DFT results

An inhibitor layer of HCOOH (bound by HCOOH + OH* → CHO2* + H2O) on amorphous Al2O3 surface bearing 7.2 OH groups per nm² (inhibitor coverage 0.9 nm⁻² (molecules), 1.11 nm² cell) was studied in r2SCAN+rVV10 (remark: one patch of a glass that a learned potential made; sensitive to the site; the slab has a lower form), where its van der Waals footprint of the molecules as a fraction of the surface area equals 0.13, its largest pinhole diameter equals 10.0 Å and its mean top-atom height of the adsorbed molecules above the surface equals 2.0 Å.